First-principles data

Crystal & Symmetry & System & Functional & Remark & Result \\
\hline
single Mn adatom on the adsorbate-free W-terminated WC(0001) face & - & - & transition-state theory on r2SCAN+rVV10 & this method missed its lab check on barriers; functionals disagree on its spin; only a scale, as the barrier is under 3 kT & rate constant k$_{hop}$(250 °C) per path, easiest direction 1.1e+11 s⁻¹; rate constant k$_{hop}$(400 °C) per path, easiest direction 1.9e+11 s⁻¹ \\
zinc-blende ZnSe & F-43m & Cr on Zn's site, net spin 3 μB at charge +1 and 4 μB at charge 0 & HSE06 & such energies were too low in their lab check & vertical photoluminescence energy for electron capture at charge +1 1.61 eV; Franck-Condon photoionization energy for electron release from charge 0 2.29 eV; vertical luminescence energy for valence-band hole capture, initial defect charge 0 0.12 eV; vertical optical ionization energy, hole to the valence band, initial charge state +1 0.81 eV \\
protonolysis reaction Al(CH$_3$)ClF(g) + HF(g) → AlClF$_2$(g) + CH$_4$(g) & - & - & PW6B95-D3(BJ)//ωB97X-D3(BJ) & - & reaction enthalpy ΔH$_r$ (298 K) -163.5 kJ/mol \\
α-cristobalite SiO$_2$(101) surface with 4.9 NH$_2$/nm² & - & band of the Hf-N stretch of N bonded to two C and Hf (mixed with the rock of CH3 bonded to C; rock of CH3 bonded to N; the higher in wavenumber of 2 such; 2 modes per cell) at the reacting site after the step N-H* + Hf(NEtMe)4 → N-Hf(NEtMe)3* + HNEtMe, 1.6 nm² surface cell & PBEsol & such values missed their lab check in r2SCAN+rVV10; one of several forms of this termination; the product may have lower forms & harmonic freq. (intensity-weighted avg.) 552 cm-1 \\
amorphous indium gallium zinc oxide with an atomic ratio of In:Ga:Zn = 1:2:1 & - & O atom (bonded to 2 Ga and 1 Zn; to 2 Ga and 2 Zn without the defect; 2.73 Å from the defect) at an O vacancy holding two H (charge +2; as one H on metal and a hydroxyl; the missing O was bonded to 2 Ga and 1 Zn; nearest metals Ga at 1.6 Å, Zn at 2.7 Å, Ga at 2.8 Å, Ga at 2.8 Å and Ga at 3.1 Å) & r2SCAN & not checked against measurements; a learned potential made the glass; without the cell's charged background, about 0.2 eV higher per unit of positive charge; with the core hole its sign may differ & O 1s binding energy shift without final-state effects, relative to the O average in the defect-free film 0.09 eV; initial-state contribution to the O 1s binding energy shift, referenced to the same atom with no defect present -0.25 eV \\
calcium fluoride & Fm-3m, #225 & lanthanum at the calcium position complexed with lanthanum at the calcium position (La$_{\mathrm{Ca}}$–La$_{\mathrm{Ca}}$), charge-state-specific ground-state geometry & HSE06 & the pair may not be bound; not checked against measurements & minimum principal component of the elastic dipole tensor, charge state +2, Fermi level at the valence band maximum (positive for expansion) 12.0 eV; intermediate principal component of the defect elastic dipole in charge state +2, Fermi energy at the valence-band maximum, positive for a defect that expands the host 12.2 eV; elastic dipole tensor, max. principal value (q = +2, E$_F$ at VBM, > 0 for expansion) 12.4 eV \\
freestanding Hf$_{0.5}$Zr$_{0.5}$O$_2$ membrane with (-111) faces and 6 cation layers, derived from the monoclinic P21/c polymorph & - & Hf and Zr in alternate planes, bare, 2 In on Hf sites and 1 O vacancy per 44 Å² cell, dopants in the outermost cation layer & PBEsol on r2SCAN+rVV10 geometries & the same calculation in r2SCAN+rVV10 missed its lab check & energy change on moving In from the film's middle to the site, negative if favorable -0.890 eV per In \\
gas-phase ligand exchange Ti(CH3)2Cp2 + Si2H6 → TiH(CH3)Cp2 + CH3SiH2SiH3 & - & - & ωB97X-D3(BJ) & - & activation entropy at 298 K and 1 bar relative to the separated reactants on the singlet surface -189.6 J/(mol K); change in zero-point energy on going from the free reactants to the singlet transition state 12.6 kJ/mol \\
amorphous indium gallium zinc oxide with an atomic ratio of In:Ga:Zn = 5:1:6 & - & O atom (bonded to 2 In, 1 Ga and 1 Zn at 1.88 to 2.39 Å), sample 5, generated by quenching, no defect introduced & r2SCAN with semicore states & such values missed their lab check; a learned potential made the glass; the sign means little, as η is near 1 & C_Q (e²qQ/h) of ¹⁷O 1.87 MHz \\
amorphous indium gallium zinc oxide with an atomic ratio of In:Ga:Zn = 4:1:1 & - & O atom (bonded to 1 In and 2 Zn; 3.82 Å from the defect) at interstitial H (charge +1; as a hydroxyl; nearest metals In at 2.5 Å, In at 2.5 Å, In at 2.8 Å, In at 3.0 Å and In at 3.3 Å) & LAK on r2SCAN geometries & such values missed their lab check; a learned potential made the glass & C_Q (e²qQ/h) of ¹⁷O 5.10 MHz \\
Ca-for-W substitution in a freestanding 2H-phase WS$_2$ monolayer & - & - & HSE06 & a further charge may be stable; a charge is only barely stable & upper limit of the stable charge-state range 1 e; most negative stable charge state -2 e \\
pristine NiSi(010) in the Pnma setting with b as the smallest lattice parameter & - & O atom (bonded to C; O-C 1.14 Å) of intact adsorbed Ni(CO)4, adsorbed at a surface density of 0.89 × 10¹⁴ per cm² & PBEsol ΔSCF on r2SCAN+rVV10 geometries & its lab check passed, but had no case like this; the thin slab distorts; the surface is metastable, as it has a lower form; partly dissociated, with a bond stretched by over 18%; at best metastable, as a reacted form is lower; a charge-transfer final state, so the main line may lie higher & BE(O 1s) relative to the Fermi edge with single-line experimental calibration 533.21 eV \\
alpha-alumina & R-3c, #167 & magnesium at the aluminum position complexed with zirconium at the aluminum position (Mg$_{\mathrm{Al}}$–Zr$_{\mathrm{Al}}$), charge +1, spin 1/2, about C1 symmetry, nucleus: Al with 6 O at 1.81 to 2.01 Å, 1.84 Å from the atom with the most spin & HSE06 & the isotropic part lacks core polarization & isotropic component of the aluminum-27 hyperfine interaction -28.2 MHz; ²⁷Al anisotropic hyperfine constant b (A∥ = a + 2b) 0.92 MHz \\
osmium & P6$_3$/mmc, #194 & bismuth diffusion by exchange with a vacancy, substitutional on the Os site, paired with V_Os & r2SCAN & - & bismuth Bader net charge in the minimum-energy state 0.61 e; Bi magnetic moment in the lowest-energy configuration 0 μB; ΔV$_{rel}$ (ground state) 3.8 Å^3; minimum Bi-Os distance in the ground state 2.68 angstrom \\
a free-standing (111) film of 5 cation layers cut from non-polar orthorhombic (Pbcn) Hf0.5Zr0.5O2 & - & indexed on a 4.9 × 5.7 × 5.2 Å cell, Hf and Zr in alternate planes, with 2 × (O replaced by 2 F) on each face per 48 Å² cell & LDA on r2SCAN+rVV10 geometries & not checked against measurements & γ$_{surf}$ (mean of both faces, relative to the crystal and free HF and H2O at 0 K) -0.18 J/m2; energy with respect to the bulk monoclinic (P21/c) phase and isolated HF and H$_2$O molecules at 0 K 140.7 meV per cation; polymorph energy of the bulk from which the slab was cut, measured from the monoclinic (P21/c) bulk 194.4 meV per cation; absolute value of the vacuum-level discontinuity across the film 0.05 eV \\
orthorhombic antimony selenide & - & chlorine at the selenium position (Cl$_{\mathrm{Se}}$), Wyckoff position 4c, coordinated by 3 Sb at an average distance of 2.76 Å & DD-RSH-CAM & a lower state may be missing; this method missed its lab check & (+1/-1) defect level above the top of the valence band 1.21 eV; (+1/-1) defect level below the bottom of the conduction band 0.16 eV \\
substrate-free film of 10 cation planes cut parallel to (110) from a halite-type AlN crystal (Fm-3m) & - & 2 adsorbed H$_2$O per face in a 2×2 cell (46 Å²) & r2SCAN+rVV10 & not checked against measurements & d_1,2 (cation layers numbered from the surface, mean of both surfaces) 1.314 angstrom; d_2,3 (cation layers numbered from the surface, mean of both surfaces) 1.495 angstrom; d_3,4 (cation layers numbered from the surface, mean of both surfaces) 1.397 angstrom; d_4,5 (cation layers numbered from the surface, mean of both surfaces) 1.440 angstrom; d_5,6 (cation layers numbered from the surface, mean of both surfaces) 1.414 angstrom \\
In–Sb bond oxidation in InCl$_2$(H$_2$O)-SbH$_2$ (InSb cluster model) by aqueous Br$_2$ & - & etchant conc. 1 M, 3 added explicit waters, alternate to the lowest path located, single-step oxidation mechanism & r2SCAN-D4/SMD//B3LYP-D4 & this method missed its lab check; the metal has fewer neighbors than in many solids, so may react far more easily than its film; the metal may hold too few waters; ωB97M-V's barriers on metals are below measured ones & ΔG‡(25 °C, largest rise from reactants or any earlier minimum) 12.9 kJ/mol \\
amorphous ternary oxide containing indium and zinc in a mole ratio of 1 to 5 & - & Zn atom (with a share of the trapped electrons; neighbours O at 1.96, 2.02 and 2.04 Å; nearest metal In at 2.55 Å; 2.52 Å from the defect) at an O vacancy holding one H (charge -1; as H on metal; the missing O was bonded to 4 Zn; nearest metals Zn at 1.9 Å, Zn at 1.9 Å, Zn at 2.0 Å, Zn at 2.5 Å and In at 3.0 Å) & HSE06 on r2SCAN geometries & such values missed their lab check; a learned potential made the glass; it may ionize in a larger cell; metals trap two of the electrons, and in HSE06 such forms are almost never as stable as charge +1 & ⁶⁷Zn C_Q -18.7 MHz; quadrupole asymmetry parameter η 0.57 \\
reaction Ru(cymene)(chd)* + O* → Ru(cyclo[CH2CHCHCHCHCH])(cymene)* + OH* on Ru(0001) precovered with 7.5 O per nm² & - & 1.59 nm² cell, chd: 1,3-cyclohexadiene, cymene: p-cymene & harmonic transition-state theory on r2SCAN+rVV10//rev-vdW-DF2 & the same calculation in rev-vdW-DF2 missed its lab check on clean surfaces' barriers; includes a transfer of charge that depends on the cell, and is probably overstated; may be too fast, as any rise to the separated fragments isn't counted & 200 °C forward rate constant per site at unit coverages, log10(k/s⁻¹) 8.0; 300 °C forward rate constant per site at unit coverages, log10(k/s⁻¹) 8.8; 400 °C forward rate constant per site at unit coverages, log10(k/s⁻¹) 9.3 \\
OH-terminated m-ZrO$_2$(-111) (4.5 bridging OH nm⁻²) & - & surface Zr atom (bonded to 6 O, and to S of the adsorbate; 1.6 Å below the adsorbate-free surface's top heavy atom) beside intact adsorbed PhSH, adsorbed at a surface density of 0.75 × 10¹⁴ per cm² & r2SCAN ΔSCF on r2SCAN+rVV10 geometries & its lab check passed, but had no case like this; at best metastable, as a reacted form is lower; less sure for a transition metal in a compound & Zr 3d5/2 binding energy shift relative to the substrate peak -0.31 eV; Zr 3d5/2 BE shift from the substrate line (initial-state part only) -0.35 eV; final-state component of the Zr 3d5/2 CLS (referenced to the substrate line) 0.04 eV \\
hydroxylated wurtzite ZnO(0001) surface with 5.6 OH per nm² in bridge sites & - & C atom (bonded to O and 2 C, and to O of the surface) of intact adsorbed acetylacetone (enol), adsorbed at a surface density of 0.92 × 10¹⁴ per cm² & HSE06 ΔSCF on r2SCAN+rVV10 geometries & the slab has an unscreened polarization field; the slab's own field lowers the top's lines by roughly 0.2 eV against the substrate's; at best metastable, as a reacted form is lower; a bond of the surface opens & BE(C 1s) relative to E$_{vac}$ of the surface prior to adsorption (single-line experimental calibration) 291.14 eV \\
amorphous indium gallium zinc oxide with an atomic ratio of In:Ga:Zn = 10:1:1 & - & O atom (bonded to 3 In and 1 Zn at 2.09 to 2.27 Å), sample 7, generated by quenching, no defect introduced & r2SCAN with semicore states & such values missed their lab check; a learned potential made the glass & C_Q (e²qQ/h) of ¹⁷O -3.17 MHz \\
dissociation of adsorbed SiHCl$_3$ into adsorbed SiCl$_3$ and H on Co/Si-terminated CoSi(100) with 20.5 preadsorbed Co atoms per nm² & - & supercell area of 1.17 nm² & harmonic transition-state theory on optB88-vdW//rev-vdW-DF2 & the same calculation in rev-vdW-DF2 missed its lab check on clean surfaces' barriers; it may split as it lands; the path may rise further; only an estimate, as no saddle converged; may be too fast, as any rise to the separated fragments isn't counted; further bonds break past the saddle & log10 of the forward rate constant in s⁻¹ at 200 °C 7.7; log10 of the forward rate constant in s⁻¹ at 300 °C 8.4; log10 of the forward rate constant in s⁻¹ at 400 °C 8.9 \\